rev-vdW-DF2 gives SiHN(CH3)2* dissociation to N(CH3)2* + SiH* on Si-terminated MoSi2(112) (tetragonal phase) (remark: this method missed its lab check; the surface itself rearranges) an activation energy from the adsorbed reactant of 0.07 eV. LC-ωPBE-D3(BJ)/SMD//B3LYP-D4 with no outer waters predicts that the aqueous conversion of [Cu(C2HO4)(H2O)5]⁺ (octahedral, doublet, ligand bound by 1 carboxyl O, protonated at carboxyl O) to [Cu(C2HO4)(H2O)4]⁺ (square pyramidal, doublet, ligand bound by 1 carboxyl O, protonated at carboxyl O) (balanced by liquid water; ligand, in any protonation state: oxalate) (remark: not checked against measurements) has a ΔG° at 25 °C of -4.0 kJ mol⁻¹. transition-state theory on HSE06-D3(BJ)//r2SCAN+rVV10 predicts that (1-ethyl-1,4-cyclohexadiene)(ethylbenzene)ruthenium adsorbed on a full inhibitor layer of acetic acid (bound by AcOH + NH2* → C2H3O2* + NH3; 4.3 per nm²) on amorphous Si3N4 with surface densities of 4.3 NH2 and 4.3 NH per nm² (in-plane cell area 1.16 nm², pressure of the gas 10 Pa) (remark: not checked against measurements; crowded by its periodic images; one patch of a glass that a learned potential made; the slab has a lower form; with estimated vibrations) has a log10(θ) at adsorption-desorption equilibrium for the intact molecule, 250 °C, reactions ignored of -6.8. ωB97M-V//ωB97X-D3(BJ) predicts that the gas-phase dissociative ionization e⁻ + H2S2 → SH⁺ + SH + 2 e⁻ (parent molecule: disulfane) (remark: not checked against measurements) has a thermodynamic energy threshold E_thr at 0 K of 13.11 eV.